Simulation summary

crystal & functional & result \\
\hline
chemisorbed O on 1 ML V/Pt(111) strained by +4% & PET-MAD (a learned potential) & oxygen adsorption energy (θ = 1/4 ML) -6.64 eV; adsorption energy E$_{ads}$ of the O added between 1/4 and 1/2 ML -6.25 eV; ΔE$_{ads}$(O, 1/2 → 1 ML) -5.60 eV; perpendicular O–substrate stretch at θ = 1/4 ML 480 cm⁻¹ \\
chemisorbed O on 1 ML Ni/Pt(111) strained by -4% & the mean of r2SCAN and BEEF-vdW & oxygen adsorption energy (θ = 1/4 ML) -2.75 eV; adsorption energy E$_{ads}$ of the O added between 1/4 and 1/2 ML -2.11 eV; ΔE$_{ads}$(O, 1/2 → 1 ML) -0.933 eV; perpendicular O–substrate stretch at θ = 1/4 ML 443 cm⁻¹; energy change on swapping the surface and subsurface layers under oxygen 0.58 eV per atom \\
O-covered Fe(110) under a strain of +9% & the mean of r2SCAN and BEEF-vdW & oxygen adsorption energy (θ = 1/4 ML) -3.58 eV; perpendicular O–substrate stretch at θ = 1/4 ML 444 cm⁻¹; energy change on swapping the surface and subsurface layers under oxygen 0.00 eV per atom \\
oxygen adsorbed on +4%-strained Rh(111) with a subsurface Ir layer & PET-MAD (a learned potential) & oxygen adsorption energy (θ = 1/4 ML) -3.05 eV; adsorption energy E$_{ads}$ of the O added between 1/4 and 1/2 ML -2.55 eV; ΔE$_{ads}$(O, 1/2 → 1 ML) -1.71 eV; perpendicular O–substrate stretch at θ = 1/4 ML 462 cm⁻¹ \\
oxygen on a monolayer of Cd on Au(111) at +10% strain & PET-MAD (a learned potential) & oxygen adsorption energy (θ = 1/4 ML) -2.75 eV; adsorption energy E$_{ads}$ of the O added between 1/4 and 1/2 ML -2.56 eV; ΔE$_{ads}$(O, 1/2 → 1 ML) -0.734 eV; perpendicular O–substrate stretch at θ = 1/4 ML 296 cm⁻¹ \\
O adsorbed on monolayer Re on W/Ta(110) under -4.8% strain & the mean of r2SCAN and BEEF-vdW & oxygen adsorption energy (θ = 1/4 ML) -3.33 eV; adsorption energy E$_{ads}$ of the O added between 1/4 and 1/2 ML -3.15 eV; ΔE$_{ads}$(O, 1/2 → 1 ML) -2.59 eV; change in work function at a coverage of 1/4 monolayer 0.20 eV; perpendicular O–substrate stretch at θ = 1/4 ML 501 cm⁻¹; energy change on swapping the surface and subsurface layers under oxygen -0.39 eV per atom \\
O adsorbed on monolayer Ni on Cu/Co(0001) under -4.9% strain & PET-MAD (a learned potential) & oxygen adsorption energy (θ = 1/4 ML) -3.24 eV; adsorption energy E$_{ads}$ of the O added between 1/4 and 1/2 ML -2.08 eV; ΔE$_{ads}$(O, 1/2 → 1 ML) 0.495 eV; perpendicular O–substrate stretch at θ = 1/4 ML 605 cm⁻¹ \\
O-covered Cu(111) under a strain of +3% & the mean of r2SCAN and BEEF-vdW & oxygen adsorption energy (θ = 1/4 ML) -1.69 eV; adsorption energy E$_{ads}$ of the O added between 1/4 and 1/2 ML -0.482 eV; ΔE$_{ads}$(O, 1/2 → 1 ML) 0.924 eV; change in work function at a coverage of 1/4 monolayer 1 eV; perpendicular O–substrate stretch at θ = 1/4 ML 428 cm⁻¹; energy change on swapping the surface and subsurface layers under oxygen 0.00 eV per atom \\
O-covered Ir(111) under a strain of -4.5% & PET-MAD (a learned potential) & oxygen adsorption energy (θ = 1/4 ML) -2.61 eV; adsorption energy E$_{ads}$ of the O added between 1/4 and 1/2 ML -2.13 eV; ΔE$_{ads}$(O, 1/2 → 1 ML) -0.445 eV; perpendicular O–substrate stretch at θ = 1/4 ML 563 cm⁻¹ \\
O-covered Ni(111) under a strain of +2% & RPA (GPAW) & oxygen adsorption energy (θ = 1/4 ML) -1.94 eV; adsorption energy E$_{ads}$ of the O added between 1/4 and 1/2 ML -1.10 eV \\
monolayer Pt/Ag(111) surface with adsorbed oxygen & PET-MAD (a learned potential) & oxygen adsorption energy (θ = 1/4 ML) -2.64 eV; adsorption energy E$_{ads}$ of the O added between 1/4 and 1/2 ML -1.66 eV; ΔE$_{ads}$(O, 1/2 → 1 ML) -0.206 eV; perpendicular O–substrate stretch at θ = 1/4 ML 361 cm⁻¹ \\
monolayer Ir/Pd(111) surface with adsorbed oxygen & the mean of r2SCAN and BEEF-vdW & oxygen adsorption energy (θ = 1/4 ML) -2.20 eV; adsorption energy E$_{ads}$ of the O added between 1/4 and 1/2 ML -1.70 eV; ΔE$_{ads}$(O, 1/2 → 1 ML) -0.77 eV; change in work function at a coverage of 1/4 monolayer 0.14 eV; perpendicular O–substrate stretch at θ = 1/4 ML 442 cm⁻¹; energy change on swapping the surface and subsurface layers under oxygen 0.13 eV per atom \\
oxygen adsorbed on -1.5%-strained Pt(111) with a subsurface Ir layer & the mean of r2SCAN and BEEF-vdW & oxygen adsorption energy (θ = 1/4 ML) -0.855 eV; adsorption energy E$_{ads}$ of the O added between 1/4 and 1/2 ML -0.352 eV; energy change on swapping the surface and subsurface layers under oxygen -0.23 eV per atom \\
oxygen on a monolayer of Pt on Os(0001) at +4.5% strain & PET-MAD (a learned potential) & oxygen adsorption energy (θ = 1/4 ML) -1.92 eV; adsorption energy E$_{ads}$ of the O added between 1/4 and 1/2 ML -1.40 eV; ΔE$_{ads}$(O, 1/2 → 1 ML) -0.488 eV; perpendicular O–substrate stretch at θ = 1/4 ML 373 cm⁻¹ \\
oxygen on the (0001) face of rhenium & r2SCAN (our DFT code, four layers) & oxygen adsorption energy (θ = 1/4 ML) -3.84 eV; adsorption energy E$_{ads}$ of the O added between 1/4 and 1/2 ML -3.72 eV; change in work function at a coverage of 1/4 monolayer 0.10 eV; perpendicular O–substrate stretch at θ = 1/4 ML 540 cm⁻¹ \\
chemisorbed O on 1 ML Ru/Ir(111) strained by +8% & r2SCAN (our DFT code) & oxygen adsorption energy (θ = 1/4 ML) -3.32 eV; perpendicular O–substrate stretch at θ = 1/4 ML 405 cm⁻¹ \\
oxygen adsorbed on -2%-strained Re(0001) with a subsurface Pt layer & PET-MAD (a learned potential) & oxygen adsorption energy (θ = 1/4 ML) -4.30 eV; adsorption energy E$_{ads}$ of the O added between 1/4 and 1/2 ML -4.21 eV; ΔE$_{ads}$(O, 1/2 → 1 ML) -3.85 eV; perpendicular O–substrate stretch at θ = 1/4 ML 513 cm⁻¹ \\
O adsorbed on monolayer Pd on Rh/Ir(111) under +1% strain & BEEF-vdW (VASP) & oxygen adsorption energy (θ = 1/4 ML) -0.771 eV; change in work function at a coverage of 1/4 monolayer 0.87 eV \\
oxygen adsorbed on +5%-strained Ru(0001) with a subsurface Pd layer & PET-MAD (a learned potential) & oxygen adsorption energy (θ = 1/4 ML) -4.51 eV; adsorption energy E$_{ads}$ of the O added between 1/4 and 1/2 ML -3.81 eV; ΔE$_{ads}$(O, 1/2 → 1 ML) -3.04 eV; perpendicular O–substrate stretch at θ = 1/4 ML 452 cm⁻¹ \\
oxygen adsorbed on -4.8%-strained V(110) with a subsurface Ni layer & PET-MAD (a learned potential) & oxygen adsorption energy (θ = 1/4 ML) -6.00 eV; adsorption energy E$_{ads}$ of the O added between 1/4 and 1/2 ML -5.43 eV; ΔE$_{ads}$(O, 1/2 → 1 ML) -4.08 eV; perpendicular O–substrate stretch at θ = 1/4 ML 512 cm⁻¹ \\
oxygen on a monolayer of Re on Os on Pt(111) & HSE06 (our DFT code, free layers: 2, layers: 4) & oxygen adsorption energy (θ = 1/4 ML) -3.70 eV; adsorption energy E$_{ads}$ of the O added between 1/4 and 1/2 ML -3.62 eV; ΔE$_{ads}$(O, 1/2 → 1 ML) -3.28 eV; change in work function at a coverage of 1/4 monolayer -0.01 eV \\
Al/Os/Ir(111) surface (one Al layer) with adsorbed oxygen & HSE06 (VASP) & oxygen adsorption energy (θ = 1/4 ML) -4.88 eV; change in work function at a coverage of 1/4 monolayer 0.33 eV \\
O adsorbed on monolayer Ni on Cu/Pd(111) under -4% strain & PET-MAD (a learned potential) & oxygen adsorption energy (θ = 1/4 ML) -4.18 eV; adsorption energy E$_{ads}$ of the O added between 1/4 and 1/2 ML -3.41 eV; ΔE$_{ads}$(O, 1/2 → 1 ML) -1.88 eV; perpendicular O–substrate stretch at θ = 1/4 ML 456 cm⁻¹ \\
oxygen on the (0001) face of zinc & the mean of r2SCAN and BEEF-vdW & oxygen adsorption energy (θ = 1/4 ML) -1.78 eV; adsorption energy E$_{ads}$ of the O added between 1/4 and 1/2 ML -1.34 eV; ΔE$_{ads}$(O, 1/2 → 1 ML) 1.25 eV; change in work function at a coverage of 1/4 monolayer 1.4 eV; perpendicular O–substrate stretch at θ = 1/4 ML 416 cm⁻¹; energy change on swapping the surface and subsurface layers under oxygen 0.00 eV per atom \\
oxygen on a monolayer of Ni on Pd(111) at -4% strain & PET-MAD (a learned potential) & oxygen adsorption energy (θ = 1/4 ML) -4.33 eV; adsorption energy E$_{ads}$ of the O added between 1/4 and 1/2 ML -3.61 eV; ΔE$_{ads}$(O, 1/2 → 1 ML) -2.06 eV; perpendicular O–substrate stretch at θ = 1/4 ML 460 cm⁻¹ \\
oxygen on a monolayer of Al on Ru(0001) at +3% strain & PET-MAD (a learned potential) & oxygen adsorption energy (θ = 1/4 ML) -5.25 eV; adsorption energy E$_{ads}$ of the O added between 1/4 and 1/2 ML -5.34 eV; ΔE$_{ads}$(O, 1/2 → 1 ML) -6.04 eV; perpendicular O–substrate stretch at θ = 1/4 ML 387 cm⁻¹ \\
oxygen on a monolayer of V on Cu(111) at +3% strain & PET-MAD (a learned potential) & oxygen adsorption energy (θ = 1/4 ML) -6.40 eV; adsorption energy E$_{ads}$ of the O added between 1/4 and 1/2 ML -5.73 eV; ΔE$_{ads}$(O, 1/2 → 1 ML) -4.52 eV; perpendicular O–substrate stretch at θ = 1/4 ML 531 cm⁻¹ \\
O adsorbed on monolayer Ru on Os/Pd(111) under +4% strain & PET-MAD (a learned potential) & oxygen adsorption energy (θ = 1/4 ML) -3.81 eV; adsorption energy E$_{ads}$ of the O added between 1/4 and 1/2 ML -3.39 eV; ΔE$_{ads}$(O, 1/2 → 1 ML) -2.68 eV; perpendicular O–substrate stretch at θ = 1/4 ML 452 cm⁻¹ \\
O-covered Pt(111) under a strain of -4.8% & PET-MAD (a learned potential) & oxygen adsorption energy (θ = 1/4 ML) -1.70 eV; adsorption energy E$_{ads}$ of the O added between 1/4 and 1/2 ML -1.15 eV; ΔE$_{ads}$(O, 1/2 → 1 ML) 1.09 eV; perpendicular O–substrate stretch at θ = 1/4 ML 513 cm⁻¹ \\
O adsorbed on monolayer Mg on Ag/Pt(111) under +9.5% strain & r2SCAN (VASP) & oxygen adsorption energy (θ = 1/4 ML) -4.06 eV; adsorption energy E$_{ads}$ of the O added between 1/4 and 1/2 ML -4.44 eV; ΔE$_{ads}$(O, 1/2 → 1 ML) -4.21 eV; perpendicular O–substrate stretch at θ = 1/4 ML 280 cm⁻¹ \\
oxygen on a monolayer of Ti on Au(111) & r2SCAN (our DFT code) & oxygen adsorption energy (θ = 1/4 ML) -6.62 eV; change in work function at a coverage of 1/4 monolayer 0.02 eV \\
monolayer Al/Mo(110) surface with adsorbed oxygen & PET-MAD (a learned potential) & oxygen adsorption energy (θ = 1/4 ML) -5.43 eV; adsorption energy E$_{ads}$ of the O added between 1/4 and 1/2 ML -5.24 eV; ΔE$_{ads}$(O, 1/2 → 1 ML) -6.11 eV; perpendicular O–substrate stretch at θ = 1/4 ML 353 cm⁻¹ \\